Calculated properties

clean m-HfO2(-111), surface Hf atom (bonded to 6 O and H, and to C of the adsorbate; 1.5 Å below the adsorbate-free surface's top heavy atom) beside intact adsorbed Hf(NEtMe)4, θ = 0.76 nm⁻² / r2SCAN ΔSCF on r2SCAN+rVV10 geometries (remark: its lab check passed, but had no case like this; less sure for a transition metal in a compound) / core-level Hf 4f7/2 binding-energy shift (relative to the substrate's own line) -0.03 eV / initial-state part of the Hf 4f7/2 shift (relative to the substrate's own line) 0.00 eV / final-state (screening) part of the Hf 4f7/2 shift (relative to the substrate's own line) -0.03 eV